rev-vdW-DF2 run on NHNH on W(110) finished: minimum bond length from adsorbed-species nitrogen to surface tungsten = 2.11 Å, r(N–H) within the adsorbate = 1.03 Å, N-N bond length of the adsorbed species = 1.49 Å
binary-encounter-Bethe (BEB) theory on Hartree-Fock orbitals with an ωB97M-V threshold run on gaseous AsF5, name: arsenic pentafluoride (remark: not checked against measurements; its ionization threshold is unsure) finished: maximum total ionisation cross section by electron impact = 7.05 Å², electron energy E_max at peak ionization cross section = 126 eV
PBEsol + Boltzmann transport with a constant mean free path run on HfAu₃ (Pmmn), relaxed using the r2SCAN functional, a the shortest axis and b the longest (remark: the same calculation in r2SCAN missed its lab check; a component's sign depends on the scattering that is assumed; so anisotropic that a polycrystal's value can lie far from the mean) finished: ordinary Hall coefficient R0 at 295 K in a weak field parallel to a (negative for electron-like carriers) = -1.11 ×10⁻¹⁰ m³/C, initial slope dρ_H/dB of the ordinary Hall resistivity for B ∥ b at 295 K (negative if electron-like) = 0.059 ×10⁻¹⁰ m³/C, low-field ordinary Hall coefficient RH at 295 K for B ∥ c = 0.649 ×10⁻¹⁰ m³/C, 295 K ordinary Hall coeff. (low field, avg. over directions, − for electrons, + for holes) = -0.134 ×10⁻¹⁰ m³/C
LDA run on wurtzite AlN containing 8.33 at.% yttrium relative to total cations, (0001) thin film under +3% biaxial strain, one quasirandom Al₄₄Y₄N₄₈ supercell, monodomain state (remark: the same calculation in r2SCAN+rVV10 missed its lab check) finished: effective thin-film piezoelectric coefficient d33,f (substrate-clamped, along the surface normal) = 10.67 pm/V
r2SCAN+rVV10 run on Ru(0001), with a quarter layer of O in hcp hollows (2×2), C atom (bonded to 3 H and C) of intact adsorbed EtSH, coverage 0.99 per nm² finished: bond length d(C-H) = 1.09 Å, C-C bond distance = 1.51 Å, height h above the top non-H atom of the adsorbate-free slab = 2.6 Å
LAK on r2SCAN geometries run on amorphous InGaZnO4 of low density (4.75 g/cm³), Ga atom (bonded to 4 O; 3.30 Å from the defect) at an O vacancy (charge +2; the missing O was bonded to 1 In and 1 Ga; nearest metals In at 2.4 Å, Ga at 2.5 Å, In at 3.0 Å, Ga at 3.3 Å and Zn at 3.3 Å) (remark: such values missed their lab check; a learned potential made the glass; includes a lasting rearrangement of the glass) finished: gallium-71 quadrupolar coupling C_Q = 28.5 MHz
PBEsol run on bcc Mo Σ13(431)[-111] symmetric tilt GB (remark: not checked against measurements) finished: separation work = 4.79 J/m2
LDA run on monoclinic HfO₂, space group P21/c, with Mg on 6.25% and Ta on 12.5% of cation sites, zero stress, one Hf₂₆Ta₄Mg₂O₆₄ special quasirandom structure (SQS) (remark: not checked against measurements) finished: average ion-clamped dielectric constant ε∞ = 5.04
scalar-relativistic MP2 run on isolated neutral Rb–Tl atom pair, zero of energy at infinitely separated atoms, lowest electronic state obtained (remark: not checked against measurements) finished: interaction energy at a separation of 1 Å = 269.8 eV
r2SCAN+rVV10 run on Si₂H₆(ads) on Si₀.₅Ge₀.₅(100)-(2×1)-Cl, with two Cl per dimer, one on each atom, adsorbed without dissociation, 0.82/nm² (remark: not checked against measurements; one random arrangement of the alloy; at best metastable, as a reacted form is lower in r2SCAN+rVV10) finished: adsorbate binding energy Eb (more negative = stronger binding) = -0.23 eV
PBEsol on rescaled r2SCAN geometries run on NiAl (nickel monoaluminide) (Pm-3m), interstitial oxygen, P_O₂ = 1 bar, solid solution only, compounds not considered (remark: not checked against measurements; beyond the dilute limit, so only a formal value) finished: log10 of the oxygen solubility (atoms per host atom) at 100 °C = 4.4, log10 of the oxygen solubility (atoms per host atom) at 400 °C = 0.9, log10 of the oxygen solubility (atoms per host atom) at 800 °C = -0.5
HSE06 on r2SCAN+rVV10 geometries run on scandium-doped zinc blende AlN, 33.3 at.% on the cation sublattice, zero stress, one Al₃₂Sc₁₆N₄₈ special quasirandom structure (SQS) (remark: not checked against measurements) finished: valence band edge relative to the wurtzite VBM, with levels aligned at the anions = -0.19 eV, conduction band minimum relative to that of the wurtzite phase, anion-aligned = -0.70 eV
r2SCAN run on monoclinic hafnium oxide, rhenium-for-hafnium substitution, spin magnetic moments of 1 and 0 μB in charge states -4 and -5, respectively (remark: an unsure charge correction; this method missed its lab check) finished: (-4/-5) thermodynamic transition level above the valence band edge = 4.26 eV, (-4/-5) thermodynamic transition level below the conduction band edge = 0.32 eV
transition-state theory on rev-vdW-DF2//r2SCAN+rVV10 run on α-cristobalite SiO2(101) with 4.9 single silanols per nm², reaction O-SiH3* + N2H4 → O-SiH2(NHNH2)* + H2 (co-reactant's ligand exchange; following O-H* + SiH3(NiPr2) → O-SiH3* + HNiPr2; the grafted Si is bonded to one O of the surface), 1.63 nm² cell (remark: r2SCAN+rVV10 missed its lab check on barriers; a higher saddle may lie on the way) finished: log₁₀ of the first-order rate constant for reaction from the adsorbed state, in s⁻¹, at 300 °C = 0.7, log₁₀ of the first-order rate constant for reaction from the adsorbed state, in s⁻¹, at 400 °C = 2.3
RPBE run on Ti at the Σ5 (001) twist GB in fcc Cu, 1 solute atom per 0.64 nm² (remark: only its sign in r2SCAN was checked against measurements) finished: Δ(2γ_int) per solute atom in the Rice-Wang model, solute at its most stable site on either fracture surface (negative = embrittling) = 0.12 eV
r2SCAN+rVV10 run on initially bare GaN(10-10), after adsorbing 9.1 HF per nm², 0.99 nm² cell (remark: a rebuilt layer, which a real surface needn't reach; from a provisional projection) finished: mean ICOHP in the starting surface of the gallium–nitrogen back bonds that remain intact, surface Ga subsequently bonded to 1 added F = -6.31 eV, post-modification mean ICOHP of surviving back bonds to N at surface Ga bonded to 1 added F = -5.80 eV
PBE0-D3(BJ)//ωB97X-D3(BJ) run on the gas-phase dissociative ionization e⁻ + MgCpBr → MgCp + Br⁺ + 2 e⁻ (remark: not checked against measurements) finished: thermodynamic threshold energy at 0 K = 15.94 eV
r2SCAN+rVV10 run on β-Si3N4(0001) with 6.0 NH2 and 6.0 NH per nm², band of the symmetric C-H stretch of CH3 bonded to N (4 modes per cell) at the reacting site after the step N-H* + Hf(NMe2)4 → N-Hf(NMe2)3* + HNMe2, 1.5 nm² cell (remark: not checked against measurements; the product may have lower forms) finished: integrated IR absorption intensity per cell, polarised along the surface normal = 79 km/mol
r2SCAN-D4//ωB97X-D3(BJ) run on gas-phase ion-pair formation e⁻ + Ta(NtBu)F → TaF⁻ + NtBu⁺ (rearranged) + e⁻ (remark: not checked against measurements) finished: thermodynamic threshold energy at 0 K = 11.20 eV
r2SCAN+rVV10 run on HF-exposed hydroxylated m-ZrO₂(-111) (starting surface 4.5 bridging OH/nm², HF uptake 4.5 per nm²), 1.33 nm² supercell (remark: a rebuilt layer, which a real surface needn't reach) finished: ⟨q_Bader⟩, added H, CN_O = 1 = 0.62 e, average H–O distance for added H with 1 bonded O neighbours = 0.970 Å
LDA on r2SCAN geometries run on InP (indium phosphide) (F-43m), γ-line for a rigid shift of 1/2[1-10] on the (111) plane, on the shuffle plane (remark: not checked against measurements) finished: unstable stacking-fault energy, also relaxed sideways = 822 mJ/m²
LDA run on polar orthorhombic (Pca21) Hf0.5Zr0.5O2 with Y on 6.25% of the cation sites and compensating vacancies on 1.56% of the O sites, (001) film at 0% biaxial strain, one quasi-random Hf15Zr15Y2O63 cell, uniform polarization reversal with oxygen crossing the cation planes, through Pbcm (remark: the same calculation in r2SCAN+rVV10 missed its lab check; real films switch at far lower fields) finished: intrinsic Ec from the steepest slope of the path (forward) = 18.0 MV/cm, Ec (intrinsic, max. path slope, backward) = 17.3 MV/cm
r2SCAN-D4//ωB97X-D3(BJ) run on cleavage of the ZnH–NiPr₂ bond in gas-phase ZnH(NiPr₂) (remark: not checked against measurements) finished: bond dissociation energy at 0 K = 2.90 eV
HSE06 on r2SCAN+rVV10 geometries run on tetragonal HfO₂:Si (P42/nmc, Si at 6.25% of cations), lattice-matched to the polar phase's (001) plane under -1% biaxial strain, own minimum-energy orientation, cation disorder from a single Hf₃₀Si₂O₆₄ SQS (remark: not checked against measurements; the tetragonal cell is distorted, and is tetragonal only on average) finished: computed band gap (counting any defect levels) = 6.14 eV